{"formula": "Sc5Te4Se4", "sg": "P2/m", "xc": "r2SCAN+rVV10", "incompressibility [GPa]": 35}
{"formula": "Ni(NO3)2", "sg": "R-3", "xc": "r2SCAN+U+rVV10", "incompressibility [GPa]": 36}
{"formula": "Mg2Pd2In", "sg": "P4/mbm", "xc": "r²SCAN", "incompressibility [GPa]": 86}
{"formula": "SmPd2Pb", "sg": "Pmma", "xc": "GGA-PBEsol", "incompressibility [GPa]": 86}
{"formula": "ordered Mg0.75Zn0.25O", "sg": "Pm-3m", "xc": "r²SCAN", "incompressibility [GPa]": 173}
{"formula": "Th5InAs4", "sg": "Cmcm", "xc": "r²SCAN", "incompressibility [GPa]": 98}
{"formula": "Ba2HfTi4O7N2", "sg": "I4/mmm", "xc": "r²SCAN", "incompressibility [GPa]": 175}
{"formula": "CsTa16C8P4S8", "sg": "P-6m2", "xc": "r²SCAN", "incompressibility [GPa]": 65}